First-principles data

Task: estimate the PBEsol result for L12 TiCo$_{3}$ (-1.5% biaxial strain in the (110) plane).
Answer: net spin moment 0.1 μB/atom

Task: estimate the HSE06 result for In5Al3PSb7 in Pmm2 (on the lattice of Ga5Al3PSb7).
Answer: calculated minimum direct band gap 0.928 eV

Q: What does r2SCAN give for CdZr$_{3}$N in #63?
A: The D(E) averaged from about 0.2 eV below to about 0.2 eV above E$_{F}$ is 0.552 states/eV per atom, the shear modulus (VRH average) is 72.42 GPa, the E$_{VRH}$ is 183.3 GPa, the Poisson's ratio from the Hill-averaged bulk and shear moduli is 0.266, the isotropic aggregate V$_{P}$ is 5.598 km/s and the transverse sound velocity v$_{t}$ of the polycrystalline aggregate is 3.163 km/s.

Task: estimate the PET-OMAD-S (machine-learned potential) result for In$_{3}$AlN$_{2}$P$_{2}$ in #25.
Answer: ΔE$_{f}$ -0.1 eV/atom